First-principles data

V4N2PAs in P-6m2, carbon dopant on a nitrogen site (C_N), sublattice concentration 1/8 by HSE06 hybrid DFT → ΔE_sub 0.4 eV
Ge6Si5C3 in Cm, phosphorus dopant on a carbon site (PC) (next to 4 Ge), sublattice concentration 1/6 by DFT (PBEsol) → electronic DOS in a window of about ±0.4 eV centered on the Fermi energy 0.128 states/eV per atom
Mg3YSc3 in P63/m, (0001) surface, 7.8 Å film by HSE06 hybrid DFT → work function φ 3.7 eV
Ba3AlN3 in P63/m, neutral missing aluminum atom (VAl), 42 atoms/cell by DFT (PBEsol) → theoretical HOMO-LUMO gap 0.000 eV